We ran LDA on In3AlGa2Sb6 (space group P31m) and found that its E_f is -0.1 eV atom⁻¹.
We ran optB88-vdW on the (100) surface plane of Sr3Cu2Ga7 (space group C2/m) (9.1 Å thick) (remark: doubtful: it includes the strain energy of another functional's geometry) and found that its surface formation energy is 0.9 J/m^2.
We ran HSE06 on the (001) surface of Hf2PtGa2 (space group C2/m) (8.6 Å film) and found that its vacuum work function is 4.0 eV.
When a neutral vacancy on the H sublattice in a sheet of LiH2N (48-site supercell) is calculated with LAK (remark: doubtful: the result may have an error that comes from the set-up or the analysis), the highest spin moment of any atom is 0.614 Bohr magnetons.
When Te-site Br (6-fold site) in Nb3Te4 (space group P63/m) (1 of 16 replaced) is calculated with r2SCAN+D3(BJ), the substitutional energy is -0.1 eV.
When the (010) surface plane of Ta2Co3Cu3 (space group Cm) (9.0 Å thick) is calculated with r²SCAN, the N(E) within ~0.2 eV of EF is 0.835 states/eV per atom.
When a neutral Mg-on-Pd antisite in Mg10LaPd2 (space group P-1) (26-atom simulation cell, with respect to the elemental phases) is calculated with r2SCAN+SOC (remark: doubtful: it includes the strain energy of another functional's geometry), the formation energy is 1.3 eV.
When a neutral Ta vacancy in TaW5Mo2 (space group Pbam) (32-atom cell, from the pure elements) is calculated with HSE06 (remark: doubtful: it includes the strain energy of another functional's geometry), the formation energy is 5.5 eV.
We ran HSE06 on a thin (10-10)-oriented layer of Sc3IrGa2Al3 (≈12-Å-thick layer, indices in the ordered crystal's lattice basis) and found that its vacuum work function is 3.6 eV.
We ran HSE06 on CsTl2NbTe4 (space group I-42m) and found that its mean atomic volume is 41 Å3/atom.
We ran PET-MAD-S 1.6+D3(BJ) (machine-learned potential) on InAl3As3Bi (space group Cm) and found that its mean atomic volume is 26 Å3/atom.
We ran LDA on the (010) surface plane of ordered Mg0.5Cd0.5S (space group Pmc21) (14.1 Å thick) and found that its CBM depth below vacuum is 4.5 eV.
When a (110) film of RhPdZnGa (about 8 Å thick, with Al for the outermost Ga) is calculated with BLYP, the vacuum work function is 4.5 eV.
When LaCoNi (space group P-6m2) is calculated with optB86b-vdW, the N(E) within ~0.4 eV of EF is 1.403 states/eV per atom.
When a neutral Hf vacancy (site 1 of 4) in Hf4NbCN4 (space group R3m) (30-atom cell, from the pure elements) is calculated with GGA-PBEsol (remark: doubtful: it relaxed to a cell whose proportions differ from the given one's by over 8%), the formation energy is 2.7 eV.
We ran PET-MAD-S 1.6 (machine-learned potential) on a neutral Y interstitial in Chevrel-phase YMo6S8 (space group R-3) (30-atom cell, from the pure elements) and found that its formation energy is -1.2 eV.
We ran r²SCAN on a neutral Ti vacancy (next to 1 Pd, 4 Rh and 9 Ti) in Ti4RhPd (space group P4/mmm) (54-atom cell) and found that its N(E) within ~0.4 eV of EF is 0.762 states/eV per atom.
We ran GGA-PBEsol on a neutral Al-on-Mg antisite in Mg3Y3PdCuAl (space group P3) (27-site supercell) and found that its N(E) within ~0.4 eV of EF is 0.702 states/eV per atom.
When ordered Ba0.5Sr0.5Al (space group Cmcm) is calculated with GGA-PBEsol (remark: without LO-TO splitting), the highest-frequency Γ mode without LO–TO splitting is 366 cm⁻¹.
When the (100) surface plane of RbMgAgTe2 (space group I-4m2) (11.2 Å thick) is calculated with SOGGA, the CBM depth below vacuum is 2.9 eV.
When PtPd3Ni4 (space group I4/mmm) is calculated with EAM (force field), the mean atomic volume is 13 Å3/atom.
When a neutral As-on-Ga antisite (site 2 of 3) in In4Ga3PAs6 (space group P1) (28-atom simulation cell, with respect to the elemental phases) is calculated with HSE06 (remark: doubtful: it includes the strain energy of another functional's geometry), the formation energy is 2.4 eV.
We ran HISS on Ca2La2Ag8Si7Ge (space group I4/mmm) (near pair) (remark: doubtful: it includes the strain energy of another functional's geometry) and found that its energy of the pair relative to the two isolated defects is -0.023 eV.
When In-site Ti in a sheet of InCl3 (indium trichloride) (1 of 8 replaced) is calculated with HSE06, the calculated energy gap between occupied and unoccupied states is 2.810 eV, the total spin magnetic moment of the cell is 1 Bohr magnetons and the highest spin moment of any atom is 0.887 Bohr magnetons.